germanium (Ge), Sb_Ge–O_i complex, at the measured lattice, charge +1, C1 symmetry, atom: the defect's O, with 2 Ge as neighbours / r²SCAN / Ge–O–Ge valence angle: 133 °